Compound	Space group	System	Method	Workfunction [eV]
InNb2S4	R-3m	(0001) surface	r²SCAN+rVV10	6.09
Ti3Mo2SiC4	P63/mmc	(0001) surface	r²SCAN	4.89
Zr2Ni6Rh	C2/m	(110) surface	r²SCAN	3.48
tetragonal HfCoAuZn	I-4m2	(100)-oriented surface	r²SCAN	4.36